1. HfMoN3Ru (I4mm), at p = 16 GPa: PBEsol density of states within about 0.2 eV of the Fermi energy 0.645 states/eV per atom